According to DFT-PBE, rhombohedral TiVC2 [R-3m] has an average volume per atom of 9.6 A^3/atom.
At the LAK level, ScTi2BiO6 [R3] shows a DOS within ~0.2 eV of E_F of 0.355 states/eV per atom.
According to MACE-MPA-0 (machine-learned potential), tetragonal CsRbOs4O12 [I-4m2] (-3% (001) biaxial strain, out-of-plane dimension fixed) (remark: doubtful) has an energy difference ΔE with respect to the unstrained lattice of 23.69 meV atom⁻¹ and a direction-averaged in-plane stress σ_ip (positive for tension) of -8.838 GPa.
At the DFT-PBE level, tetragonal Sr2SnTiO6 [P4/mmm] (initially P4mm) (remark: doubtful: it includes the strain energy of another functional's geometry) shows a ΔE relative to P4/mmm of -0.02 meV atom⁻¹.